Simulation summary

Q: What does MACE-MPA-0 (machine-learned potential) give for monoclinic Cu5PdIn2SnSb [Pm]?
A: The elastic-constant Debye temperature T_D is 168.2 K.

Task: estimate the rev-vdW-DF2 result for a Nb_Al center (6-fold site) in trigonal Pt2Al3 [P-3m1] (1/18 substitution) (remark: doubtful: it includes the strain energy of another functional's geometry).
Answer: energy of substitution 2.36 eV

Q: What does HSE06 give for a S_P center (next to 2 Cu and 2 Si) in monoclinic CuSi2P3 [Cm] (1/15 substitution)?
A: The calculated maximum bandgap in the neighbourhood of the Fermi energy is 0.442 eV and the calculated occupied-unoccupied gap is 0.000 eV.

Q: What does MS-PBEl give for a Pb_V center in trigonal VSi2 [P3212] (1/9 substitution)?
A: The density of states N(E) averaged over approximately E_F ± 0.4 eV is 0.423 states/eV per atom.

Q: What does r²SCAN give for an Ag_Pt center (site 2 of 2) in monoclinic La3IrPt2 [C2/m] (1/12 substitution)?
A: The density of states N(E) averaged over approximately E_F ± 0.4 eV is 0.605 states/eV per atom.

Task: estimate the HSE12 result for the (10-10) face of rhombohedral Sc3Rh4Cu [R-3m] (film thickness 5.1 Å).
Answer: WF 3.67 eV

Q: What does HSE06 give for orthorhombic NaCuZrTe3 [Pnma]?
A: The mean atomic volume is 27.8 Å³ per atom.

Task: estimate the r²SCAN result for Sn substituting for In (site 5 of 6) in In6PAs2Sb3 [P1] (1 in 12) (remark: doubtful).
Answer: energy of substitution 0.80 eV

Task: estimate the PBEsol+DMFT result for a Sn_Ge center in cubic MnIrCoGe [F-43m] (with 12.5% tin).
Answer: largest paramagnetic-state d-shell local moment at long times 3.584 μB and max. d-shell μ_inst 3.734 μB

Q: What does r²SCAN give for a Li_i× center in triclinic Ga5PAs2Sb2 [P1] (30-atom host supercell)?
A: The largest displacement of a host atom is 0.113 Å.

Q: What does PBEsol give for hexagonal Ti3C2Si [P63/mmc]?
A: The density of states N(E) averaged over approximately E_F ± 0.4 eV is 0.298 states/eV per atom.

Task: estimate the PBEsol+D3 result for the (010) face of orthorhombic CsNa2H2F [Immm] (film thickness 11.5 Å).
Answer: E_vac − E_CBM 0.70 eV

Task: estimate the HSE06 result for the (110) face of tetragonal ScZrZn2 [P4/mmm] (film thickness 6.9 Å).
Answer: density of states N(E) averaged over approximately E_F ± 0.2 eV 0.804 states/eV per atom

Q: What does PBEsol give for AgCuNiSn [Ama2]?
A: The E_f is -0.02 eV/atom.

Q: What does PBEsol+DMFT give for the (100) surface of YRhPO [P4/nmm] (3.9 Å film)?
A: The largest paramagnetic-state d-shell local moment at long times is 0.116 μB, the max. d-shell μ_inst is 1.190 μB and the mass enhancement factor is 1.073.

Task: estimate the r2SCAN+D3(BJ) result for monoclinic SnTaVS6 [Cm].
Answer: E_f -0.97 eV/atom